Computed values

the aqueous equilibrium [Cr(C2H8NO)(OH)(H2O)4]³⁺ + C2H7NO ⇌ [Cr(C2H7NO)(C2H8NO)(OH)(H2O)2]³⁺ + 2 H2O, ligand, in any protonation state: ethanolamine | PBE0-D3(BJ)/SMD//B3LYP-D4 with no outer waters (remark: the same calculation in ωB97M-V/SMD missed its lab check; the method's mean absolute error on like measurements is 10.0 log units) | log K for binding at 25 °C: 9.4